Computed values

| Compound | Space group | Functional | Result |
|---|---|---|---|
| Pb3HgSe2Te2 | R-3m | GFN1-xTB (tight binding) | Hill shear modulus 39.48 GPa; Hill-averaged Young's modulus 102.8 GPa; C11 127.5 GPa; C12 47.75 GPa; C13 76.89 GPa; C33 124.9 GPa |
| Co3Ni2Cu2 | #160 | PET-OMat-S (machine-learned potential) | mean atomic volume 11.1 Å³/atom |